La on Hf's site near the interface of monoclinic HfO2(001) on amorphous SiO2, 0.9 Å into the monoclinic HfO2 from interface 2, at a site bonded to 7 O by DFT (r2SCAN) (remark: one site in one model; a metastable level in HSE06; involves a charge at which the stack's own anions bond to each other; the same calculation in HSE06 missed its lab check) => +1/0 transition energy with respect to the valence-band top of monoclinic HfO₂ 0.56 eV